DFT results

orthorhombic MgSiN2 in Pna21, (100) surface, 13.3 Å film / HSE06@PBE / calculated band gap 3.48 eV; vs experiment: bulk MgSiN2 (Pna21): band gap = 5.6 eV (X-ray emission and absorption)
C16 Zr2Fe / PBEsol / density of states within about 0.4 eV of the Fermi level 1.092 states/eV per atom
YCoGa5 in P4/mmm, #123, neutral interstitial Co, 28 atoms/cell / LDA (remark: doubtful) / net spin moment of the cell 0.002 μB / largest spin moment on one atom 0.002 μB
ZrCrRu2 in P4/mmm, (110) surface, 6.7 Å film / RPBE / work function 3.71 eV
Hf5C3N2 in C2/m, #12, S on the C site (site 1 of 2), 1-in-9 replacement / PBEsol (remark: doubtful: it includes the strain energy of another functional's geometry) / substitution energy -0.16 eV
beryllium telluride (110) in F-43m, #216, 9.9 Å thick / LAK / calculated smallest direct gap 2.791 eV; vs experiment: bulk BeTe (F-43m): smallest direct gap = 4.2 eV
Ag2As2S3TeSe2 in Cm, #8 / PET-OMat-S (machine-learned potential) (remark: doubtful: the cell and its end members may not have kept one structure) / energy of mixing from Ag2As2S3Te3 and Ag2As2S3Se3 in the Cm structure -1.094 meV/atom
TiGeSi (100) in C2/c, #15, 10.6 Å thick / PBE (remark: doubtful: it includes the strain energy of another functional's geometry) / surface energy 1.57 J/m2
HfTiSi4 (010) in Amm2, #38, 7.2 Å thick / PET-OMAD-S (machine-learned potential) / surface energy 2.02 J/m2
Ti2HfCN2 (010) in Imm2, #44, 4.3 Å thick / SevenNet-0 (machine-learned potential) / surface energy 1.52 J/m2
Ru2PAs in Pmc21 / vdW-DF-cx / density of states within about 0.2 eV of the Fermi level 0.545 states/eV per atom
α-lead(II) fluoride (010) in Pnma, #62, 7.7 Å thick / PBEsol / electron affinity 2.26 eV
HfVO4 (001) in P21, #4, 9.9 Å thick / vdW-DF-cx / electron affinity 2.62 eV
WMoGe2Si2 in P1, #1 / PBE / lattice constant a 3.283 Å / lattice constant b 4.660 Å / lattice constant c 6.564 Å / density 9.176 g/cm³ / mean distance to the nearest neighbour 2.643 Å / mean distance from W to its 10 nearest neighbours 2.682 Å
strontium nitride iodide (11-20) in R-3m, #166, 4.0 Å thick / PBEsol+D3(BJ) / surface energy 0.70 J/m2
β-silicon nitride (0001) in P63/m, #176, 7.3 Å thick / PBEsol / electron affinity 4.04 eV; vs experiment: Si3N4 (amorphous): electron affinity = 2 eV
InAl3, (0001) surface slab, thickness ≈ 8 Å / PBE / lattice constant a 5.926 Å / mean distance to the nearest neighbour 2.905 Å / height between the outermost atoms 5.508 Å
TiGeSi2O8 in C2, #5 / MACE-MPA-0 (machine-learned potential) / shear modulus (Hill average) 26.66 GPa / Young's modulus (Hill average) 53.75 GPa / highest zone-centre vibration of the computed cell 1039 cm⁻¹ / Poisson's ratio (Hill average) 0.008 / longitudinal speed of sound in a polycrystal 4.615 km/s / transverse speed of sound in a polycrystal 3.250 km/s
MoReS4, neutral Mo vacancy in a sheet, 36 atoms/cell / PW91 / density of states within about 0.4 eV of the Fermi level 0.240 states/eV per atom
LN (001) in C2/c, #15, 9.8 Å thick / r2SCAN / calculated band gap 3.24 eV; vs experiment: bulk LiNbO3 (R3c): band gap = 4.0 eV (approximate value)
SiGe (010) in Cm, #8, H-terminated 7.9 Å slab / PBEsol / distance between the film's outermost nuclei other than H 5.891 Å / shortest distance between two atoms other than H 2.341 Å
SnSiGe2O8 in P-1, #2 / PBE / density 6.282 g/cm³ / mean distance to the nearest neighbour 1.860 Å / lattice constant a 4.794 Å / lattice constant b 4.821 Å / lattice constant c 4.836 Å / mean distance from Sn to its 6 nearest neighbours 2.162 Å
matlockite-type lanthanum oxychloride (101), 14.2 Å thick / BLYP / ionization energy 5.89 eV
HfTi2WSi8 in Pm, neutral Hf-on-Ti antisite (site 2 of 2), 24-atom cell / LDA / mean outward shift of the defect site's first shell of neighbours 0.064 Å / largest shift of a host atom 0.170 Å